compound & symmetry & case & functional & r²SCAN-calculated mean κph at 300 K [W/mK] & lowest directional κL at 300 K (r2SCAN, phonon BTE) [W/mK] & anisotropy factor κ_lat(max)/κ_lat(min) at T = 300 K from the BTE with the r2SCAN meta-GGA & mean phonon Γ/ω at 300 K (r2SCAN BTE) [%] & wave-like tunneling fraction of the lattice thermal conductivity at 300 K from the Boltzmann transport equation with r2SCAN [%] \\
\hline
orthorhombic Cd₃BeS₄ & Pmn2₁, #31 & temperature: 300 & Boltzmann equation in r2SCAN & 5.6 & 5.30 & 1.10 & 1.23 & 1.86 \\
marcasite-type iron diphosphide & - & temperature: 300 & Boltzmann equation in r2SCAN & 79.33 & 73.68 & 1.21 & 0.20 & 0.00 \\